rutile-phase TiO2 containing 1 Sc and 1 Ta in place of Ti atoms per 16 formula units, lowest arrangement found, stress-free, space group Fmm2, the ideal rutile cell's axes a ≤ b / PBEsol on r2SCAN+rVV10 geometries (remark: not checked against measurements; its symmetry isn't settled) / mean Born dynamical charge of titanium in the a direction: 6.18 e / mean titanium dynamical effective charge along the b axis: 6.18 e / mean Ti Born charge Z* parallel to the c axis: 7.51 e / mean Born dynamical charge of tantalum in the a direction: 7.67 e / mean tantalum dynamical effective charge along the b axis: 7.67 e / mean Ta Born charge Z* parallel to the c axis: 8.12 e
surface step NH3* + Br* → NH2* + HBr* on the Al/Sc-terminated (111) face of Al3Sc / harmonic transition-state theory on RPBE//rev-vdW-DF2 / base-10 logarithm of the per-site forward rate constant in s⁻¹ at 200 °C and unit coverages: -4.5 / base-10 logarithm of the per-site forward rate constant in s⁻¹ at 300 °C and unit coverages: -1.7 / base-10 logarithm of the per-site forward rate constant in s⁻¹ at 400 °C and unit coverages: 0.2 / log10 of the reverse rate coefficient in s⁻¹ per surface site at 300 °C, for unit coverages of the reacting species: 10.4
reaction Ti(N(CH3)2)Cl2* → Ti(N(CH3)2)Cl* + Cl* on Al-terminated Al3Ti(110) / harmonic transition-state theory on optB88-vdW//rev-vdW-DF2 (remark: the same calculation in rev-vdW-DF2 missed its lab check on barriers; the program warned about an electronic state) / log10 of the reverse rate coefficient in s⁻¹ per surface site at 300 °C, for unit coverages of the reacting species: 11.3
bare Mo(110) versus amorphous Si3N4 with 4.3 NH2 and 4.3 NH per nm², initial uptake of (diisopropylamino)silane after the inhibitor (dimethylamino)trimethylsilane (100 Pa; a full layer wherever it stays), at 10 Pa precursor / transition-state theory on rev-vdW-DF2//r2SCAN+rVV10 (no better than guessing on published processes) (remark: this method missed its lab check on sticking probabilities; first steps on ideal surfaces, not a film's selectivity; one patch of a glass that a learned potential made; the slab has a lower form; this approach missed its lab check on selectivity; uptake on Mo(110) may be too high; uptake on Si3N4 may be too low) / log10 of the uptake rate ratio of Mo(110) to Si3N4 at 150 °C: 13.3 / log10 of the uptake rate ratio of Mo(110) to Si3N4 at 250 °C: 12.0 / log10 of the uptake rate ratio of Mo(110) to Si3N4 at 350 °C: 11.1
gas-phase ion-pair formation e⁻ + ScH(vinyl)2 → ScH(vinyl)⁺ + C2H3⁻ + e⁻ / B2GP-PLYP-D3(BJ)//ωB97X-D3(BJ) (remark: not checked against measurements) / thermochemical onset at 0 K: 9.10 eV
aqueous half-reaction [RuF2(OH)2(H2O)2] + e⁻ ⇌ [RuF2(OH)2(H2O)2]⁻ / ωB97M-V/SMD//B3LYP-D4 with no outer waters and a literature proton hydration energy (remark: this method missed its lab check; the method's mean absolute error on like measurements is 0.49 V) / standard potential E° vs. SHE: 0.34 V
low-density SiO2 glass, reaction Si-O + HF → Si-F + H-O of one molecule with one Si-O bond, at a typical Si–O–Si linkage of 129°, breaking bond 1.62 Å, target Si bonded to 4 O, leaving O to 2 Si / r2SCAN+rVV10 (remark: this method missed its lab check on reaction energies; the glass is a bond-switching model) / ΔE_r with respect to the isolated gas molecule and the empty glass host (exothermic if < 0): 0.21 eV
gas-phase reaction BF2(OH) → BF(OH) + F / ωB97M(2)//PBE0-D3(BJ) (remark: not checked against measurements) / reaction enthalpy for bond cleavage at 298 K: 700.9 kJ/mol
formation of HI* and Si* from SiI* and H* on the Ni-terminated (100) facet of delta-Ni2Si (axis convention b < a < c) / rev-vdW-DF2 (remark: a lower path, on which other bonds change too, may exist) / d_TS(Si-I), breaking bond: 4.02 Å / forming I-H bond distance at the TS: 1.71 Å / absolute value of the transition-state imaginary frequency, frozen slab: 58 cm⁻¹ / net QTAIM charge on the adsorbate in the transition state: 0.44 e / zero-point vibrational energy correction to the forward reaction barrier: -0.03 eV
single Mo atom on freestanding 1H-WSe2 monolayer with one Se vacancy in the top Se layer / r2SCAN+rVV10 (remark: this method missed its lab check) / E_bind at the most favourable binding site, free-atom reference, positive when bound: 3.66 eV / most favorable site energy measured from bulk molybdenum: 2.33 eV / energy of the lowest-energy site referenced to the adatom on the pristine sheet: -2.93 eV
zinc blende boron phosphide, As in an interstitial position / DD-RSH-CAM / distance between As and its nearest neighbor B in the +1 charge state: 1.91 Å / distance between As and its nearest neighbor B in the 0 charge state: 1.91 Å / distance between As and its nearest neighbor B in the -1 charge state: 1.92 Å
AsPtSr in P63/mmc, hexagonal, crystal structure from r2SCAN / LAK / ρλ along the a axis at constant λ: 10.8 ×10⁻¹⁶ Ω m² / resistivity–mean free path product for transport along c, constant-λ approximation: 95.7 ×10⁻¹⁶ Ω m² / ρ×λ figure of merit (constant mean free path, from the isotropic average of the conductivity tensor): 15.3 ×10⁻¹⁶ Ω m²
indium gallium oxide (amorphous, 1 In per 1 Ga), O atom (bonded to 3 In and 1 Ga; 3.57 Å from the defect) at an O vacancy holding one H (charge -1; as H on metal; the missing O was bonded to 1 In and 2 Ga; nearest metals Ga at 1.9 Å, Ga at 2.0 Å, In at 2.2 Å, In at 3.1 Å and Ga at 3.2 Å) / DFT-r2SCAN (remark: such values missed their lab check; a learned potential made the glass; it may ionize in a larger cell; metals trap two of the electrons, and in HSE06 such forms are almost never as stable as charge +1) / ¹⁷O NMR quadrupolar coupling parameter C_Q: 2.69 MHz / EFG asymmetry parameter η: 0.32
zircon-type hafnium silicate, missing O atom neighboring a missing O atom, lowest-energy configuration for each charge state / DD-r2SCAN (remark: not checked against measurements) / charge-state +1 relaxation volume, Fermi level pinned to the valence band edge: -3.0 Å3 / defect relaxation volume in charge state +1 at E_F = E_CBM: 0.9 Å3
gas-phase dissociative electron attachment e⁻ + Al(nBu)Cl2 → Al(nBu)Cl + Cl⁻ / CCSD(T)//ωB97X-D3(BJ) (remark: not checked against measurements) / thermochemical onset at 0 K: 1.61 eV
SiBr4 adsorbed on bare C54-TiSi2(001), coverage 0.64 per nm², reacted: split into SiBr2 (on Si and Ti) and 2 × Br (on Ti), 2 Br-Si bonds opened / rev-vdW-DF2 (remark: not checked against measurements; the thin slab distorts; the surface is metastable, as it has a lower form; other products may be lower) / reactive adsorption energy from the gas (negative if exothermic): -4.27 eV
a-InGaZnO (In:Ga:Zn = 1:4:1), Ga atom (bonded to 4 O; 3.53 Å from the defect) at an O vacancy (charge +2; the missing O was bonded to 1 In and 2 Ga; nearest metals Ga at 2.4 Å, In at 2.5 Å, Ga at 2.9 Å, Ga at 2.9 Å and Ga at 3.3 Å) / HSE06 on r2SCAN geometries (remark: such values missed their lab check; a learned potential made the glass) / gallium-71 quadrupolar coupling C_Q: 21.8 MHz
rearranged form of fluorinated rutile TiO2(110), with terminal F and bridging F, after replacing 1.7 O per nm² by 2 F each, 1.15 nm² slab cell / r2SCAN+rVV10 (remark: a rebuilt layer, which a real surface needn't reach; from a provisional projection; sensitive to the slab's thickness) / mean ICOHP prior to modification of the retained back-bonds to F and O neighbours, for surface Ti later bound to 1 newly introduced F: -4.40 eV / average ICOHP per intact back bond to F or O on the modified surface, for surface Ti coordinated by 1 added F: -4.43 eV
gaseous Ru(N(CH3)2)Cl3 / PW6B95-D3(BJ)//ωB97X-D3(BJ) / triplet energy relative to the singlet state: 26.8 kJ/mol
w-AlN:Sc with Sc at 50% of cation sites, zero external stress, random alloy modelled by one Al24Sc24N48 SQS / DFT-HSE06 / unit-cell dimension a: 3.382 Å / c-axis lattice parameter: 4.832 Å
SiO2/Si(001) stack (structure 4), O atom (bonded to 2 Si at 1.62 Å with an angle of 125°; 7.5 Å into the amorphous SiO2 from the interface) in a stack / HSE06 ΔSCF (remark: atoms' shifts narrowly missed their lab check; one small model of the interface) / O 1s core-level shift with respect to the mean binding energy in the a-SiO2 interior: 0.01 eV
bare Cu(111), reaction Hf(NMe2)4 → C8H23HfN4* + H* (by C-H scission; Hf(NMe2)4 = tetrakis(dimethylamido)hafnium) at a full inhibitor layer of 1,2,4-triazole (bound by triazole → C2H2N3* + ½ H2; 5.4 per nm²), less one molecule per cell,, 1.48 nm² cell / rev-vdW-DF2//r2SCAN+rVV10 (remark: not checked against measurements; the inhibitors move aside, over an unknown barrier) / E_TS relative to the separated reactants: -0.71 eV / activation energy from the adsorbed state: 0.53 eV / reaction energy from the separated reactants to the adsorbed products: -1.63 eV
B-tantalum pentoxide, Ti in an interstitial position / r2SCAN with HSE06 band edges (remark: a lower state may be missing) / E_ZPL (hole capture, initial charge +3): 3.43 eV / relaxation energy E_rel (hole capture, initial charge +3): 0.95 eV / mean phonon energy ħω for hole capture at q = +3: 71 meV / Huang–Rhys factor S (lower bound, hole capture, q = +3): 13.3 / crossing-point barrier for nonradiative multiphonon hole capture by the center in charge state +3: 1.63 eV / 300 K emission peak width (FWHM) for capture of a VBM hole by the +3 charge state: 0.65 eV
CH2CH* + O* → CH2C* + OH* on Ir(111) / RPBE//rev-vdW-DF2 (remark: not checked against measurements) / reaction energy for separately adsorbed reactants and products: -0.22 eV